Relaxed structures from a DFT study of interstitial Mg at the 90° Shockley partial in Si (Fd-3m)

They can include metastable forms and reference structures, such as a clean host or a free molecule. Learned potentials proposed many of the starting structures, and made any amorphous part.

The defect in the dipole's cell (MgSi576), relaxed in r2SCAN:
577
Lattice="18.8433 -18.9121 -0.0004 21.0148 18.9121 -0.0003 0 0 15.3992" pbc="T T T"
Si 16.474 -12.985 0.035
Si 23.089 -12.99 0.042
Si 18.686 -12.197 0.032
Si 25.26 -12.154 0.037
Si 11.934 -9.849 0.027
Si 7.475 -6.659 0.049
Si 9.705 -5.791 0.044
Si 30.792 3.403 0.03
Si 30.727 5.813 0.041
Si 32.966 6.664 0.035
Si 26.255 9.052 0.003
Si 21.785 9.851 -0.002
Si 28.494 9.853 0.03
Si 15.168 12.181 0.031
Si 21.755 12.211 0.034
Si 17.346 13.002 0.033
Si 23.971 12.996 0.045
Si 21.02 -16.152 0.091
Si 16.598 -15.343 0.065
Si 9.695 -3.374 0.066
Si 31.795 -2.857 0.102
Si 5.072 -2.75 0.103
Si 38.001 -0.39 0.147
Si 35.414 2.755 0.052
Si 8.649 2.9 0.127
Si 4.35 3.569 0.096
Si 17.257 15.353 0.075
Si 23.877 15.356 0.084
Si 19.434 16.16 0.083
Si 2.495 0.403 0.177
Si 35.763 0.406 0.174
Si 4.749 -0.393 0.252
Si 31.353 -0.56 0.373
Si 9.091 0.621 0.53
Si 11.357 0.631 1.425
Si 28.879 -0.73 1.569
Si 15.732 -0.395 1.694
Si 24.616 0.4 1.736
Si 26.399 -3.599 1.832
Si 13.144 -3.475 1.824
Si 19.889 -3.541 1.835
Si 28.635 -3.006 1.835
Si 15.443 -2.741 1.822
Si 22.122 -2.737 1.832
Si 22.366 -0.385 1.778
Si 17.99 0.397 1.761
Si 18.276 2.746 1.82
Si 24.943 2.74 1.843
Si 11.775 2.913 1.784
Si 13.988 3.6 1.805
Si 20.512 3.551 1.837
Si 14.052 5.939 1.845
Si 15.304 -9.829 1.925
Si 21.946 -9.846 1.92
Si 28.522 -9.79 1.871
Si 17.534 -9.049 1.916
Si 24.14 -9.041 1.912
Si 30.739 -6.778 1.87
Si 17.558 -6.688 1.877
Si 24.151 -6.7 1.877
Si 13.083 -5.856 1.877
Si 19.788 -5.899 1.872
Si 26.354 -5.934 1.86
Si 27.244 3.478 1.85
Si 20.625 5.91 1.872
Si 27.334 5.86 1.891
Si 16.257 6.71 1.867
Si 22.858 6.7 1.883
Si 9.688 6.805 1.863
Si 16.279 9.055 1.906
Si 22.896 9.063 1.919
Si 11.906 9.818 1.871
Si 25.129 9.844 1.931
Si 18.477 9.857 1.916
Si 17.714 -16.144 2.008
Si 19.907 -15.349 2.009
Si 13.12 -12.991 1.969
Si 19.794 -12.994 1.965
Si 15.345 -12.196 1.957
Si 21.989 -12.199 1.961
Si 10.816 -9.03 1.954
Si 10.826 -6.624 1.957
Si 32.915 -5.96 1.959
Si 6.319 -5.89 1.979
Si 32.857 -3.624 2.019
Si 6.248 -3.517 2.016
Si 35.001 -2.762 2.005
Si 8.467 -2.65 2.027
Mg 29.92 1.476 1.957
Si 32.13 2.739 2.027
Si 5.445 2.769 2.033
Si 34.328 3.564 1.991
Si 7.571 3.664 2.04
Si 7.511 5.996 1.969
Si 29.593 6.626 1.955
Si 29.61 9.032 1.956
Si 18.442 12.211 1.955
Si 25.108 12.215 1.965
Si 20.642 13.003 1.964
Si 20.543 15.358 2.005
Si 22.74 16.15 2.016
Si 1.429 -0.4 2.096
Si 34.7 -0.406 2.105
Si 39.041 0.409 2.083
Si 5.813 0.421 2.203
Si 32.44 0.311 2.267
Si 8.091 -0.312 2.388
Si 12.369 -0.304 3.42
Si 27.835 0.247 3.532
Si 14.66 0.407 3.595
Si 12.022 -2.647 3.74
Si 19.055 -0.398 3.698
Si 25.585 -0.407 3.688
Si 21.302 0.41 3.711
Si 14.993 2.751 3.722
Si 17.214 3.543 3.748
Si 10.775 3.762 3.735
Si 18.639 -9.843 3.847
Si 25.226 -9.823 3.842
Si 14.17 -9.052 3.846
Si 20.852 -9.051 3.84
Si 27.422 -9.046 3.799
Si 14.194 -6.67 3.807
Si 20.873 -6.695 3.804
Si 27.419 -6.727 3.788
Si 29.643 -6.064 3.794
Si 16.448 -5.904 3.797
Si 23.084 -5.895 3.799
Si 29.66 -3.763 3.79
Si 16.543 -3.54 3.754
Si 23.174 -3.542 3.765
Si 18.802 -2.751 3.757
Si 25.389 -2.758 3.756
Si 28.308 2.64 3.811
Si 21.59 2.759 3.763
Si 23.851 3.549 3.772
Si 17.32 5.9 3.788
Si 23.961 5.91 3.806
Si 10.781 6.068 3.776
Si 12.999 6.745 3.775
Si 19.535 6.701 3.801
Si 26.217 6.672 3.818
Si 13.002 9.065 3.796
Si 19.569 9.06 3.837
Si 15.197 9.846 3.834
Si 21.785 9.851 3.848
Si 21.018 -16.153 3.944
Si 16.587 -15.347 3.932
Si 16.467 -12.989 3.892
Si 23.088 -12.991 3.893
Si 18.68 -12.202 3.885
Si 25.259 -12.156 3.888
Si 11.93 -9.855 3.877
Si 7.475 -6.66 3.899
Si 9.705 -5.792 3.894
Si 9.696 -3.375 3.915
Si 31.76 -2.825 3.934
Si 30.748 3.38 3.926
Si 4.349 3.568 3.947
Si 30.714 5.798 3.888
Si 32.957 6.654 3.893
Si 26.253 9.053 3.852
Si 28.493 9.852 3.881
Si 15.165 12.182 3.878
Si 21.755 12.211 3.885
Si 17.342 13.007 3.884
Si 23.971 12.995 3.895
Si 17.248 15.36 3.93
Si 23.877 15.356 3.935
Si 19.428 16.161 3.935
Si 5.072 -2.751 3.953
Si 37.963 -0.393 4.009
Si 2.495 0.402 4.03
Si 35.399 2.751 3.957
Si 8.65 2.9 3.977
Si 4.749 -0.394 4.103
Si 35.703 0.393 4.051
Si 31.253 -0.528 4.227
Si 9.094 0.621 4.379
Si 29.008 -0.595 5.335
Si 11.359 0.631 5.274
Si 15.73 -0.395 5.547
Si 22.341 -0.385 5.65
Si 17.988 0.397 5.617
Si 24.576 0.408 5.629
Si 11.776 2.913 5.634
Si 28.521 -9.793 5.721
Si 30.74 -6.79 5.724
Si 17.553 -6.694 5.728
Si 24.157 -6.695 5.727
Si 13.082 -5.857 5.728
Si 19.783 -5.903 5.725
Si 26.361 -5.926 5.71
Si 26.42 -3.589 5.681
Si 13.144 -3.475 5.674
Si 19.883 -3.544 5.689
Si 28.629 -2.885 5.664
Si 15.442 -2.742 5.673
Si 22.115 -2.739 5.689
Si 18.275 2.746 5.672
Si 24.928 2.746 5.702
Si 27.228 3.485 5.748
Si 13.989 3.601 5.655
Si 20.51 3.552 5.691
Si 14.052 5.939 5.695
Si 20.624 5.91 5.723
Si 27.329 5.864 5.741
Si 16.257 6.71 5.717
Si 22.858 6.7 5.736
Si 9.688 6.803 5.713
Si 11.907 9.808 5.723
Si 13.097 -13.022 5.823
Si 19.794 -12.994 5.817
Si 15.324 -12.211 5.809
Si 21.989 -12.198 5.812
Si 15.295 -9.841 5.776
Si 21.947 -9.845 5.77
Si 17.526 -9.056 5.767
Si 10.814 -9.032 5.804
Si 24.141 -9.038 5.763
Si 10.826 -6.626 5.807
Si 32.907 -5.951 5.799
Si 6.32 -5.891 5.829
Si 34.188 3.52 5.849
Si 7.511 5.995 5.819
Si 29.593 6.619 5.811
Si 29.609 9.026 5.806
Si 16.279 9.055 5.754
Si 22.896 9.063 5.769
Si 25.129 9.843 5.782
Si 18.476 9.858 5.765
Si 18.441 12.212 5.803
Si 25.108 12.214 5.814
Si 20.641 13.003 5.814
Si 17.714 -16.144 5.865
Si 19.908 -15.349 5.862
Si 32.843 -3.611 5.851
Si 6.249 -3.518 5.865
Si 34.987 -2.753 5.86
Si 8.469 -2.651 5.876
Si 1.423 -0.402 5.945
Si 39.03 0.407 5.931
Si 31.969 2.642 5.874
Si 5.447 2.768 5.882
Si 7.572 3.664 5.889
Si 20.54 15.358 5.855
Si 22.738 16.149 5.866
Si 34.606 -0.408 5.989
Si 32.304 0.293 6.137
Si 5.817 0.421 6.051
Si 8.093 -0.312 6.237
Si 12.368 -0.304 7.27
Si 27.992 0.304 7.317
Si 14.658 0.408 7.446
Si 25.707 -0.393 7.495
Si 27.423 -9.046 7.649
Si 27.422 -6.726 7.636
Si 29.64 -6.046 7.632
Si 16.447 -5.904 7.648
Si 23.092 -5.887 7.648
Si 29.646 -3.741 7.601
Si 16.541 -3.541 7.606
Si 23.19 -3.531 7.613
Si 18.8 -2.752 7.611
Si 25.41 -2.739 7.596
Si 12.022 -2.647 7.59
Si 19.049 -0.399 7.558
Si 21.293 0.411 7.578
Si 28.39 2.636 7.626
Si 14.992 2.751 7.572
Si 21.587 2.76 7.618
Si 17.213 3.543 7.6
Si 23.847 3.551 7.633
Si 10.775 3.762 7.585
Si 17.32 5.901 7.638
Si 10.781 6.067 7.626
Si 12.999 6.744 7.627
Si 13.003 9.064 7.649
Si 16.463 -12.991 7.739
Si 23.09 -12.991 7.742
Si 18.677 -12.202 7.734
Si 25.26 -12.155 7.738
Si 11.93 -9.855 7.728
Si 18.639 -9.843 7.696
Si 25.227 -9.822 7.692
Si 14.168 -9.052 7.696
Si 20.853 -9.048 7.69
Si 7.476 -6.661 7.748
Si 14.194 -6.671 7.658
Si 20.879 -6.691 7.653
Si 9.705 -5.792 7.744
Si 30.719 5.785 7.743
Si 23.962 5.911 7.659
Si 19.534 6.702 7.651
Si 26.219 6.672 7.673
Si 32.95 6.658 7.742
Si 19.569 9.06 7.686
Si 26.254 9.053 7.703
Si 15.195 9.851 7.679
Si 21.785 9.851 7.698
Si 28.494 9.851 7.731
Si 15.162 12.188 7.719
Si 21.756 12.21 7.733
Si 17.341 13.007 7.732
Si 23.972 12.994 7.744
Si 21.022 -16.152 7.792
Si 16.564 -15.35 7.775
Si 9.696 -3.375 7.765
Si 31.774 -2.872 7.805
Si 5.073 -2.751 7.802
Si 35.367 2.754 7.785
Si 8.651 2.9 7.826
Si 30.726 3.369 7.759
Si 4.352 3.569 7.796
Si 17.244 15.359 7.777
Si 23.878 15.354 7.783
Si 19.423 16.162 7.783
Si 4.752 -0.394 7.949
Si 37.951 -0.393 7.854
Si 2.5 0.403 7.873
Si 35.687 0.397 7.896
Si 31.312 -0.593 8.169
Si 9.094 0.621 8.229
Si 11.358 0.632 9.124
Si 29.06 -0.606 9.161
Si 15.726 -0.395 9.399
Si 24.655 0.402 9.446
Si 26.433 -3.579 9.524
Si 13.143 -3.475 9.524
Si 19.893 -3.541 9.538
Si 28.649 -2.891 9.505
Si 15.44 -2.741 9.524
Si 22.128 -2.735 9.535
Si 22.393 -0.385 9.485
Si 17.981 0.399 9.471
Si 18.273 2.748 9.525
Si 24.964 2.746 9.542
Si 11.775 2.913 9.485
Si 13.988 3.6 9.505
Si 20.508 3.554 9.544
Si 14.052 5.938 9.546
Si 15.297 -9.84 9.625
Si 21.95 -9.842 9.619
Si 28.522 -9.791 9.571
Si 17.527 -9.054 9.616
Si 24.145 -9.033 9.612
Si 30.736 -6.776 9.568
Si 17.556 -6.692 9.577
Si 24.164 -6.689 9.576
Si 13.082 -5.856 9.578
Si 19.788 -5.9 9.574
Si 26.369 -5.917 9.556
Si 27.267 3.476 9.551
Si 20.624 5.912 9.574
Si 27.338 5.855 9.59
Si 16.255 6.713 9.565
Si 22.858 6.702 9.587
Si 9.689 6.804 9.563
Si 16.278 9.058 9.601
Si 22.896 9.064 9.62
Si 11.904 9.819 9.57
Si 25.13 9.842 9.633
Si 18.476 9.857 9.614
Si 17.711 -16.142 9.703
Si 19.905 -15.348 9.705
Si 13.099 -13.02 9.669
Si 19.795 -12.992 9.664
Si 15.325 -12.21 9.658
Si 21.991 -12.196 9.66
Si 10.814 -9.03 9.654
Si 10.826 -6.625 9.657
Si 32.916 -5.97 9.656
Si 6.32 -5.891 9.678
Si 32.86 -3.639 9.716
Si 6.249 -3.518 9.714
Si 34.995 -2.757 9.713
Si 8.468 -2.651 9.725
Si 31.97 2.651 9.711
Si 5.449 2.769 9.731
Si 34.19 3.522 9.698
Si 7.574 3.665 9.739
Si 7.512 5.996 9.668
Si 29.598 6.622 9.657
Si 29.611 9.027 9.656
Si 18.442 12.211 9.651
Si 25.109 12.214 9.665
Si 20.641 13.003 9.662
Si 20.542 15.358 9.7
Si 22.74 16.15 9.712
Si 1.43 -0.4 9.785
Si 39.042 0.411 9.765
Si 34.638 -0.408 9.852
Si 5.817 0.421 9.899
Si 32.353 0.312 10.031
Si 8.093 -0.312 10.086
Si 12.365 -0.304 11.121
Si 28.064 0.294 11.191
Si 25.755 -0.393 11.34
Si 14.654 0.408 11.297
Si 25.425 -2.735 11.444
Si 12.02 -2.647 11.44
Si 19.064 -0.398 11.397
Si 21.317 0.409 11.409
Si 14.99 2.752 11.423
Si 17.21 3.546 11.45
Si 10.774 3.762 11.436
Si 18.643 -9.839 11.545
Si 25.229 -9.818 11.541
Si 14.171 -9.049 11.545
Si 20.857 -9.045 11.539
Si 27.425 -9.04 11.498
Si 14.196 -6.668 11.507
Si 20.884 -6.687 11.502
Si 27.426 -6.719 11.485
Si 29.644 -6.035 11.484
Si 16.449 -5.902 11.497
Si 23.098 -5.882 11.496
Si 29.655 -3.728 11.457
Si 16.545 -3.539 11.454
Si 23.202 -3.526 11.461
Si 18.805 -2.75 11.457
Si 28.412 2.639 11.455
Si 21.6 2.759 11.462
Si 23.864 3.548 11.469
Si 17.318 5.904 11.487
Si 23.967 5.909 11.506
Si 10.78 6.067 11.476
Si 12.998 6.747 11.475
Si 19.533 6.704 11.501
Si 26.225 6.668 11.518
Si 13.002 9.067 11.495
Si 19.569 9.061 11.535
Si 15.198 9.843 11.533
Si 21.785 9.852 11.548
Si 21.023 -16.151 11.636
Si 16.577 -15.346 11.62
Si 16.469 -12.987 11.586
Si 23.091 -12.989 11.591
Si 18.682 -12.198 11.582
Si 25.261 -12.152 11.587
Si 11.933 -9.851 11.576
Si 7.475 -6.66 11.598
Si 9.705 -5.791 11.594
Si 9.694 -3.375 11.615
Si 35.385 2.759 11.624
Si 30.744 3.375 11.606
Si 4.353 3.57 11.643
Si 30.727 5.789 11.589
Si 32.957 6.663 11.589
Si 26.256 9.051 11.554
Si 28.495 9.853 11.579
Si 15.169 12.177 11.575
Si 21.755 12.211 11.583
Si 17.346 13.002 11.581
Si 23.972 12.995 11.594
Si 17.254 15.353 11.626
Si 23.878 15.355 11.632
Si 19.432 16.161 11.631
Si 31.79 -2.874 11.658
Si 5.073 -2.751 11.651
Si 37.989 -0.391 11.694
Si 2.5 0.404 11.719
Si 35.746 0.408 11.73
Si 8.649 2.9 11.677
Si 4.752 -0.394 11.797
Si 31.369 -0.591 12.039
Si 9.091 0.621 12.079
Si 11.355 0.632 12.976
Si 29.115 -0.592 13.069
Si 15.73 -0.394 13.244
Si 22.397 -0.385 13.325
Si 17.988 0.399 13.311
Si 24.66 0.399 13.28
Si 11.774 2.913 13.335
Si 28.522 -9.79 13.42
Si 30.74 -6.778 13.416
Si 17.558 -6.689 13.426
Si 24.167 -6.685 13.426
Si 13.083 -5.855 13.427
Si 19.79 -5.898 13.422
Si 26.373 -5.911 13.407
Si 26.442 -3.571 13.376
Si 13.144 -3.474 13.373
Si 19.895 -3.539 13.385
Si 28.658 -2.875 13.364
Si 15.442 -2.741 13.371
Si 22.131 -2.734 13.381
Si 18.276 2.748 13.37
Si 24.963 2.742 13.391
Si 27.269 3.476 13.369
Si 13.987 3.602 13.355
Si 20.513 3.553 13.387
Si 14.051 5.94 13.395
Si 20.625 5.911 13.421
Si 27.343 5.857 13.442
Si 16.255 6.712 13.417
Si 22.859 6.701 13.433
Si 9.688 6.805 13.413
Si 11.905 9.817 13.419
Si 17.725 -16.141 13.546
Si 13.11 -13.014 13.514
Si 19.799 -12.99 13.512
Si 15.334 -12.205 13.505
Si 21.994 -12.193 13.509
Si 15.301 -9.836 13.473
Si 21.953 -9.839 13.468
Si 17.531 -9.052 13.465
Si 10.816 -9.028 13.503
Si 24.147 -9.03 13.461
Si 10.827 -6.623 13.507
Si 32.92 -5.971 13.507
Si 6.319 -5.89 13.528
Si 32.007 2.642 13.542
Si 34.212 3.53 13.537
Si 7.511 5.996 13.518
Si 29.602 6.627 13.499
Si 29.612 9.032 13.505
Si 16.279 9.056 13.455
Si 22.896 9.063 13.469
Si 25.129 9.843 13.481
Si 18.477 9.857 13.465
Si 18.444 12.21 13.502
Si 25.108 12.215 13.515
Si 20.643 13.003 13.513
Si 19.915 -15.346 13.553
Si 32.868 -3.64 13.568
Si 6.248 -3.517 13.565
Si 35.006 -2.759 13.557
Si 8.467 -2.651 13.576
Si 1.438 -0.4 13.637
Si 39.056 0.413 13.616
Si 5.445 2.769 13.581
Si 7.571 3.664 13.589
Si 20.545 15.358 13.551
Si 22.742 16.15 13.563
Si 34.707 -0.405 13.668
Si 5.812 0.421 13.75
Si 8.089 -0.312 13.937
Si 32.456 0.319 13.861
Si 12.367 -0.304 14.97
Si 28.017 0.274 15.048
Si 14.658 0.408 15.144
Si 19.061 -0.398 15.241
Si 25.715 -0.385 15.2
Si 21.312 0.408 15.249
Si 27.424 -9.041 15.348
Si 27.425 -6.719 15.335
Si 29.647 -6.044 15.333
Si 16.45 -5.902 15.346
Si 23.096 -5.883 15.345
Si 29.67 -3.738 15.298
Si 16.545 -3.539 15.302
Si 23.197 -3.526 15.311
Si 18.804 -2.75 15.304
Si 25.419 -2.734 15.292
Si 12.021 -2.647 15.29
Si 28.377 2.65 15.306
Si 14.992 2.752 15.271
Si 21.597 2.758 15.308
Si 17.213 3.544 15.298
Si 23.86 3.547 15.316
Si 10.773 3.763 15.285
Si 17.32 5.901 15.337
Si 10.78 6.068 15.325
Si 12.998 6.747 15.325
Si 19.535 6.702 15.35
Si 13.002 9.068 15.346
Si 18.644 -9.838 15.394
Si 25.228 -9.82 15.391
Si 14.174 -9.048 15.394
Si 20.857 -9.045 15.388
Si 14.196 -6.667 15.356
Si 20.883 -6.687 15.351
Si 23.965 5.909 15.354
Si 26.221 6.669 15.367
Si 19.569 9.06 15.386
Si 15.198 9.846 15.385
